Within HSE06, Ca2Pd2Mg [Immm] is found to have a density of electronic states g(E) within roughly 0.2 eV on either side of the Fermi level of 0.349 states/eV per atom.
Within LDA, AuCu2Zn [P4/mmm] is found to have a density of electronic states g(E) within roughly 0.2 eV on either side of the Fermi level of 0.306 states/eV per atom and a mean Fermi velocity ⟨vF⟩ of 9.071 10⁵ m/s.